| compound | space group | case | method | remark | computed widest band gap in the vicinity of the Fermi level [eV] | computed ε(lowest unoccupied) − ε(highest occupied) [eV] |
|---|---|---|---|---|---|---|
| monoclinic Al1 I4 Tl1 | P2<sub>1</sub>/c, monoclinic | neutral interstitial Cu atom (Cu<sub>i</sub>), 24-atom supercell | DFT-PBEsol | doubtful: the cell isn't fully relaxed | 1.939 | 0.000 |